Ba3Ge2Si2 (space group Immm, No. 71), Al incorporated on the Si sublattice, 1-in-10 replacement by DFT (PBEsol) => substitution energy 0.03 eV
Hf4NbC4 (space group I4/m, No. 87), Mo incorporated on the Nb sublattice, 1-in-4 replacement by r2SCAN+rVV10 => substitution energy 0.88 eV
MgAu5As (space group P4/mmm, No. 123), Ni incorporated on the Au sublattice (10-fold site), 1-in-20 replacement by HSE06 hybrid DFT (remark: doubtful: it includes the strain energy of another functional's geometry) => substitution energy -0.05 eV
Pb6S5Se (space group P-3m1, No. 164), N incorporated on the S sublattice (site 2 of 3), 1-in-15 replacement by DFT (PBEsol) => substitution energy 3.47 eV
Zr4Ta2C5 (space group C2/m, No. 12), S incorporated on the C sublattice (site 2 of 3), 1-in-15 replacement by MACE-MPA-0 (machine-learned potential) => substitution energy -0.36 eV
BeCdSe2 (space group Pmn21, No. 31), Au incorporated on the Be sublattice, 1-in-8 replacement by r2SCAN+D3(BJ)-ATM => substitution energy 2.69 eV
Ti3Mn8Al (space group P3m1), V substituting for Ti (next to 3 Al, 12 Mn and 1 Ti), 1 in 9 by DFT-LDA (remark: doubtful: it includes the strain energy of another functional's geometry) => substitution energy 0.60 eV
TiIrZnGa (space group F-43m, No. 216), Sn incorporated on the Ga sublattice, 1-in-8 replacement by MACE-MPA-0 (machine-learned potential) => substitution energy 0.70 eV
Hf3Si2 (space group P4/mbm, No. 127), Cd incorporated on the Hf sublattice (6-fold site), 1-in-18 replacement by r2SCAN meta-GGA => substitution energy 3.09 eV
Ni3Bi2Se2 (space group C2/m), Al substituting for Ni (site 1 of 3), 1 in 12 by DFT (PBEsol) => substitution energy 0.52 eV
Ti2WMoC3 (space group P1, No. 1), Cr incorporated on the Ti sublattice (site 2 of 2), 1-in-8 replacement by r2SCAN+rVV10 (remark: doubtful: it includes the strain energy of another functional's geometry) => substitution energy 2.66 eV
Cu3Au-type VIr3, Ru incorporated on the Ir sublattice, 1-in-24 replacement by HSE06 hybrid DFT => substitution energy 0.42 eV
BeCdZn2S4 (space group Cm, No. 8), Cl incorporated on the S sublattice (site 1 of 8), 1-in-16 replacement by DFT (PBEsol) => substitution energy 1.15 eV
SrLaCu2As2 (space group P-3m1, No. 164), Ba incorporated on the Sr sublattice, 1-in-4 replacement by BLYP (remark: doubtful: it includes the strain energy of another functional's geometry) => substitution energy 0.23 eV
Mn3Co (space group Fm-3m, No. 225), Cu incorporated on the Mn sublattice (next to 8 Mn), 1-in-24 replacement by PET-OMat-S (machine-learned potential) => substitution energy 0.67 eV
SrLaAsSe (space group R3m, No. 160), P incorporated on the Se sublattice, 1-in-7 replacement by r2SCAN meta-GGA => substitution energy 2.70 eV
TiSn2S2Se4 (space group P-3m1), P substituting for Se (next to 3 Ti), 1 in 16 by r2SCAN+D3(BJ) (remark: doubtful) => substitution energy 1.79 eV
TiSi3TaC5 (space group P3m1, No. 156), Zr incorporated on the Ta sublattice, 1-in-4 replacement by DFT (PBEsol) => substitution energy 0.02 eV
Sc4As3Te (space group Cmmm, No. 65), Zr incorporated on the Sc sublattice (next to 5 As and 1 Te), 1-in-16 replacement by r2SCAN meta-GGA => substitution energy 0.77 eV
AuAg4Ga (space group Amm2), Ge substituting for Ga, 1 in 6 by r2SCAN meta-GGA => substitution energy 0.56 eV
Pd5AuAs (space group P4/mmm, No. 123), Pt incorporated on the Pd sublattice (11-fold site), 1-in-20 replacement by DFT (PBEsol) => substitution energy 0.23 eV
ZrNbO4F (space group P2221), S substituting for O (next to 1 Nb), 1 in 16 by DFT-LDA (remark: doubtful: it includes the strain energy of another functional's geometry) => substitution energy 3.68 eV
RbNaPtAs2 (space group Cmcm), Si substituting for As, 1 in 16 by optB88-vdW (remark: doubtful: it includes the strain energy of another functional's geometry) => substitution energy 0.45 eV
BaP3 (space group C2/m, No. 12), Sn incorporated on the P sublattice (3-fold site), 1-in-24 replacement by DFT (PBEsol) => substitution energy 1.09 eV